Calculated properties

formula & symmetry & method & energy of formation [eV per atom] \\
\hline
thortveitite-type Cd2As2O7 & C2/m & GGA-PBEsol & -1.28 \\